Calculations on the reaction Rh(acac)(cod)* → Rh(acac)* + cod* on Rh(211) (acac: acetylacetonate, cod: 1,5-cyclooctadiene) with rev-vdW-DF2 (remark: this method missed its lab check; only an estimate, as no saddle converged) yield an activation energy from the adsorbed reactant of 1.26 eV and an E_TS relative to the gas-phase reactant of -1.68 eV. With rev-vdW-DF2, we obtain for the bond-breaking step MoO2Cl2* → MoOCl2* + O* on hydrogen-precovered molybdenum (110), 5.3 H nm⁻² (1.12 nm² cell) (remark: this method missed its lab check on clean surfaces' barriers; it may split as it lands) an activation energy from the adsorbed reactant of 0.29 eV. With r2SCAN+rVV10//rev-vdW-DF2, we obtain for CH2CCHC(ads) → CHCCHC(ads) + H(ads) on the Ru(10-15) surface (remark: the same calculation in rev-vdW-DF2 missed its lab check) an activation energy from the adsorbed reactant of 0.85 eV. With r2SCAN+rVV10//rev-vdW-DF2, we obtain for the reaction SiClF2* → SiClF* + F* on Si/Ti-terminated C54-TiSi2(131) (axes a < b < c) (remark: the same calculation in rev-vdW-DF2 missed its lab check) an activation energy from the adsorbed reactant of 0.53 eV. With optB88-vdW//rev-vdW-DF2, we obtain for the reaction Ir(MeCp)(chd)* → Ir(MeCp)* + chd* on Ir(211) (chd: 1,3-cyclohexadiene) (remark: the same calculation in rev-vdW-DF2 missed its lab check; DFT didn't follow the whole path; an earlier saddle may be higher) an activation energy from the adsorbed reactant of 0.53 eV and an E_TS relative to the gas-phase reactant of -4.24 eV. Calculations on the reaction Al(N(CH3)2)I* → Al(N(CH3)2)* + I* on Al-terminated θ-CuAl2(001) with r2SCAN+rVV10//rev-vdW-DF2 (remark: the same calculation in rev-vdW-DF2 missed its lab check; the surface itself rearranges) yield an activation energy from the adsorbed reactant of 0.61 eV.